Simulation summary

formula  case  functional  remark  result
gaseous Si(CH3)3(OC(CH3)(CHC(CH3)(O)))  10 Pa in a N2 background of 100 Pa  unimolecular rate theory on CCSD(T)//PBE0-D3(BJ)  the same calculation in ωB97M-V missed its lab check on main-group rates; faster routes may be missing  log10(k_max / s⁻¹) for total one-step unimolecular decomposition at 100 °C, with k_max an upper bound -29.4; log10(k_max / s⁻¹) for total one-step unimolecular decomposition at 200 °C, with k_max an upper bound -19.4; log10(k_max / s⁻¹) for total one-step unimolecular decomposition at 300 °C, with k_max an upper bound -12.7; log10(k_max / s⁻¹) for total one-step unimolecular decomposition at 400 °C, with k_max an upper bound -7.9; temperature giving an upper bound of 0.01 s⁻¹ on the total first-order rate constant for one-step unimolecular decomposition 590 °C
gaseous WO2F  10 Pa in 100 Pa of N2  unimolecular rate theory on PBE0-D3(BJ)  the same calculation in ωB97M-V missed its lab check on main-group rates  log10(k_max / s⁻¹) for total one-step unimolecular decomposition at 100 °C, with k_max an upper bound -69.1; log10(k_max / s⁻¹) for total one-step unimolecular decomposition at 200 °C, with k_max an upper bound -51.7; log10(k_max / s⁻¹) for total one-step unimolecular decomposition at 300 °C, with k_max an upper bound -40.4; log10(k_max / s⁻¹) for total one-step unimolecular decomposition at 400 °C, with k_max an upper bound -32.6
gaseous SiBr2I2  10 Pa in a N2 background of 100 Pa  unimolecular rate theory on PBE0-D3(BJ)  the same calculation in ωB97M-V missed its lab check on main-group rates  log10(k_max / s⁻¹) for total one-step unimolecular decomposition at 100 °C, with k_max an upper bound -21.6; log10(k_max / s⁻¹) for total one-step unimolecular decomposition at 200 °C, with k_max an upper bound -14.1; log10(k_max / s⁻¹) for total one-step unimolecular decomposition at 300 °C, with k_max an upper bound -9.3; log10(k_max / s⁻¹) for total one-step unimolecular decomposition at 400 °C, with k_max an upper bound -6.1; temperature giving an upper bound of 0.01 s⁻¹ on the total first-order rate constant for one-step unimolecular decomposition 600 °C
gaseous Al(CH3CH(CH2)CH3)2(CH2CHCH2)  10 Pa in a N2 background of 100 Pa  unimolecular rate theory on PBE0-D3(BJ)  the same calculation in ωB97M-V missed its lab check on main-group rates  log10(k_max / s⁻¹) for total one-step unimolecular decomposition at 100 °C, with k_max an upper bound -2.4; log10(k_max / s⁻¹) for total one-step unimolecular decomposition at 200 °C, with k_max an upper bound 0.9; log10(k_max / s⁻¹) for total one-step unimolecular decomposition at 300 °C, with k_max an upper bound 3.1; log10(k_max / s⁻¹) for total one-step unimolecular decomposition at 400 °C, with k_max an upper bound 4.7; temperature giving an upper bound of 0.01 s⁻¹ on the total first-order rate constant for one-step unimolecular decomposition 110 °C